Calculated properties

- Ti diffusion along the coincidence interface of Mo(110) with Ta-terminated WC-type TaN(0001), matched at 15:14 surface cells, rotated by 0.4°, TaN strained by 1.4% and -0.7%: RPBE (remark: the same calculation in r2SCAN missed its lab check; an idealized interface) migration barrier of the pair of substitutional Ti and a vacancy on Mo sites (along [-111]) 1.73 eV, migration barrier of the pair of substitutional Ti and a vacancy on Mo sites (along [1-12]) 1.38 eV